Computed values

| compound | case | theory | remark | result |
|---|---|---|---|---|
| wurtzite-type GaN with calcium substituted on 8.33% and silicon on 8.33% of the cation sites | (0001) epitaxial film, 0% biaxial strain, alloy modeled by one Ga40Ca4Si4N48 SQS | LDA | not checked against measurements | a lattice parameter 3.176 Å; unit-cell edge c 5.173 Å |
| NaCl-type Al0.67Sc0.33N with 4.17% Zn and 4.17% Hf substitution on the cation sublattice | fully relaxed, single Al28Sc16Hf2Zn2N48 SQS | r²SCAN | not checked against measurements | a lattice parameter 4.255 Å |
| vacancy-compensated Na-doped zinc-blende ZnO (4.17% of cation sites substituted, 2.08% of O sites vacant) | fully relaxed, single Zn46Na2O47 SQS | r2SCAN+rVV10 | not checked against measurements | a lattice parameter 4.560 Å |
| co-substituted layered hexagonal AlN (no buckling allowed) with Ca at a cation fraction of 2.08% and O at an anion fraction of 2.08% | fully relaxed, single Al47CaN47O SQS | r2SCAN+rVV10 | not checked against measurements | a lattice parameter 3.299 Å; unit-cell edge c 4.162 Å |
| layered hexagonal (held flat) AlN with O on 6.25% of the anion sites and compensating vacancies on 2.08% of the cation sites | clamped to the wurtzite phase's (0001) plane at -3% biaxial strain, Al47N45O3 cell | r2SCAN+rVV10 | not checked against measurements | a lattice parameter 3.011 Å; unit-cell edge c 4.580 Å |
| wurtzite ZnS with Cd on 8.33% of the cation sites | stress-free, one quasi-random Zn44Cd4S48 cell | LDA | not checked against measurements | a lattice parameter 3.766 Å; unit-cell edge c 6.184 Å |
| planar-constrained hexagonal h-GaN with 16.7% of the cations replaced by Cr | fully relaxed, single Ga40Cr8N48 SQS | r2SCAN+rVV10 | not checked against measurements | a lattice parameter 3.345 Å; unit-cell edge c 4.523 Å |
| rock salt AlN with Mg on 12.5% of the cation sites and compensating vacancies on 4.17% of the N sites | stress-free, one quasi-random Al42Mg6N46 cell | r2SCAN+rVV10 | not checked against measurements | a lattice parameter 4.081 Å |
| superlattice of alternating (001) layers of perovskite BaTiO3 and BaSnO3 | 1 and 1 cation planes in turn, stress-free, space group Amm2, pseudocubic axes a ≤ b | PBEsol | not checked against measurements | unit cell parameter a 4.088 Å; unit-cell edge length b 4.088 Å; cell parameter along the c axis 4.018 Å; V_cell/Z 67.15 Å3; average bond angle at the anions bridging octahedra 175.0 deg; maximum deviation from 90° of the angles between lattice vectors 0.2 deg |
| layered hexagonal AlN co-doped with 16.7 cat% Mg and 16.7 cat% Ti, held flat | in-plane lattice fixed to that of wurtzite (0001) at +2% biaxial strain, one Al32Mg8Ti8N48 special quasirandom structure | r2SCAN+rVV10 | not checked against measurements | a lattice parameter 3.249 Å; unit-cell edge c 4.319 Å |
| layered hexagonal (held flat) AlN with Y on 33.3% of the cation sites | clamped to the wurtzite phase's (0001) plane at -2% biaxial strain, one quasi-random Al32Y16N48 cell | r²SCAN | not checked against measurements | a lattice parameter 3.283 Å; unit-cell edge c 5.251 Å |
| layered hexagonal GaN co-doped with 8.33 cat% Ca and 8.33 cat% Ti, held flat | in-plane lattice fixed to that of wurtzite (0001) at -2% biaxial strain, one Ga40Ca4Ti4N48 special quasirandom structure | PBEsol | not checked against measurements | a lattice parameter 3.178 Å; unit-cell edge c 5.295 Å |
| layered hexagonal (held flat) GaN with Mg on 16.7% of the cation sites and Ti on 16.7% of the cation sites | clamped to the wurtzite phase's (0001) plane at 0% biaxial strain, one quasi-random Ga32Mg8Ti8N48 cell | PBEsol | not checked against measurements | a lattice parameter 3.233 Å; unit-cell edge c 4.804 Å |
| RP Ba4Hf3O10 | (001) epilayer, biaxial strain 0%, SG I4/mmm, ideal R-P axes, a ≤ b | r2SCAN+rVV10 | not checked against measurements | unit cell parameter a 4.162 Å; unit-cell edge length b 4.162 Å; cell parameter along the c axis 30.063 Å; V_cell/Z 260.41 Å3; average bond angle at the anions bridging octahedra 179.3 deg |
| layered hexagonal ZnO co-doped with 16.7 cat% Li and 16.7 cat% Y, held flat | fully relaxed, single Zn32Li8Y8O48 SQS | r²SCAN | not checked against measurements | a lattice parameter 3.497 Å; unit-cell edge c 4.543 Å |
| Li-doped ZnO in the planar-constrained layered hexagonal phase (4.17% cation substitution, compensating vacancies at 2.08% of O sites) | fully relaxed, single Zn46Li2O47 SQS | r²SCAN | not checked against measurements | a lattice parameter 3.428 Å; unit-cell edge c 4.436 Å |
| layered hexagonal AlN co-doped with 4.17 cat% Zn and 4.17 cat% Sn, held flat | fully relaxed, single Al44Zn2Sn2N48 SQS | r2SCAN+rVV10 | not checked against measurements | a lattice parameter 3.308 Å; unit-cell edge c 4.205 Å |
| (Zn, Ta) co-doped SrZrO3 perovskite (1 Zn and 2 Ta on Zr sites per 8 f.u.) | lowest-energy configuration found, zero stress, space group P-1, pseudocubic axes with a ≤ b ≤ c | PBEsol | not checked against measurements | unit cell parameter a 4.045 Å; unit-cell edge length b 4.055 Å; cell parameter along the c axis 4.064 Å; V_cell/Z 66.65 Å3; average bond angle at the anions bridging octahedra 157.1 deg; maximum deviation from 90° of the angles between lattice vectors 0.4 deg |
| (Y, Li) co-doped anatase TiO2 (1 Y_Ti + 1 Li_i in 16 f.u.) | lowest-energy configuration found, zero stress, space group P1, axes of the ideal anatase cell with a ≤ b | LDA | not checked against measurements | unit cell parameter a 3.778 Å; unit-cell edge length b 3.794 Å; cell parameter along the c axis 9.530 Å; V_cell/Z 34.15 Å3; maximum deviation from 90° of the angles between lattice vectors 0.1 deg |
| layered hexagonal AlN co-doped with 25 cat% Be and 25 cat% Ti, held flat | fully relaxed, single Al24Be12Ti12N48 SQS | PBEsol | not checked against measurements | a lattice parameter 3.252 Å; unit-cell edge c 4.212 Å |
| RP Ca5Ti4O13 | sp. gr. Cmc21, zero external stress, indexed on the ideal Ruddlesden-Popper cell, b ≥ a | LDA | this method missed its lab check | unit cell parameter a 3.780 Å; unit-cell edge length b 3.780 Å; cell parameter along the c axis 34.099 Å; V_cell/Z 243.59 Å3 |
| rock salt Al0.75Sc0.25N with As on 8.33% of the anion sites | fully relaxed, single Al36Sc12N44As4 SQS | LDA | not checked against measurements | a lattice parameter 4.287 Å |
| layered hexagonal AlN co-doped with 16.7 cat% In and 16.7 cat% Y, held flat | fully relaxed, single Al32In8Y8N48 SQS | PBEsol | not checked against measurements | a lattice parameter 3.482 Å; unit-cell edge c 4.485 Å |
| zinc blende AlN with C on 4.17% of the anion sites and O on 4.17% of the anion sites | Al48C2N44O2 cell at its equilibrium lattice parameters | r²SCAN | not checked against measurements | a lattice parameter 4.379 Å |
| superlattice of alternating (111) layers of perovskite BaTiO3 and BaSnO3 | period of 3 + 1 cation planes, relaxed to zero stress, R-3m, pseudocubic frame with a ≤ b ≤ c | LDA | not checked against measurements | unit cell parameter a 3.974 Å; unit-cell edge length b 3.974 Å; cell parameter along the c axis 3.974 Å; V_cell/Z 62.76 Å3; average bond angle at the anions bridging octahedra 179.9 deg |
| NaCl-type GaN with 4.17% Be and 4.17% Sn substitution on the cation sublattice | fully relaxed, single Ga44Be2Sn2N48 SQS | r²SCAN | not checked against measurements | a lattice parameter 4.237 Å |
| layered hexagonal (held flat) Al0.75Sc0.25N with Zn on 8.33% of the cation sites and Hf on 8.33% of the cation sites | stress-free, one quasi-random Al28Sc12Hf4Zn4N48 cell | r²SCAN | not checked against measurements | a lattice parameter 3.449 Å; unit-cell edge c 4.349 Å |
| perovskite-phase SrZrO3 with 2 indium substituted for zirconium and 1 oxygen vacancy for every 8 formula units | most stable configuration found, stress-free, Pm symmetry, pseudocubic setting (a ≤ b ≤ c) | PBEsol | not checked against measurements | unit cell parameter a 4.091 Å; unit-cell edge length b 4.093 Å; cell parameter along the c axis 4.101 Å; V_cell/Z 68.67 Å3; average bond angle at the anions bridging octahedra 154.3 deg; maximum deviation from 90° of the angles between lattice vectors 0.6 deg |
| layered hexagonal (held flat) ZnO with Ca on 8.33% of the cation sites | clamped to the wurtzite phase's (0001) plane at 0% biaxial strain, one quasi-random Zn44Ca4O48 cell | r²SCAN | not checked against measurements | a lattice parameter 3.281 Å; unit-cell edge c 4.912 Å |
| layered hexagonal AlN co-doped with 25 cat% Be and 25 cat% Si, held flat | fully relaxed, single Al24Be12Si12N48 SQS | PBEsol | not checked against measurements | a lattice parameter 3.159 Å; unit-cell edge c 4.187 Å |
| perovskite modification of GdScO3 | biaxially strained (111) film, ε = +2%, space group P21/c, pseudo-cubic frame with a ≤ b ≤ c | r2SCAN+rVV10 | not checked against measurements | unit cell parameter a 3.944 Å; unit-cell edge length b 3.944 Å; cell parameter along the c axis 4.024 Å; V_cell/Z 62.52 Å3; average bond angle at the anions bridging octahedra 141.1 deg; maximum deviation from 90° of the angles between lattice vectors 2.5 deg |
| layered hexagonal AlN co-doped with 8.33 cat% Ca and 8.33 cat% Ti, held flat | in-plane lattice fixed to that of wurtzite (0001) at +1% biaxial strain, one Al40Ca4Ti4N48 special quasirandom structure | r2SCAN+rVV10 | not checked against measurements | a lattice parameter 3.212 Å; unit-cell edge c 4.422 Å |